| Compound | Space group | Theory | net magnetization [Bohr magnetons per atom] |
|---|---|---|---|
| KNaCuBr4 | P2_1/m | r2SCAN+U+rVV10 | 0.0 |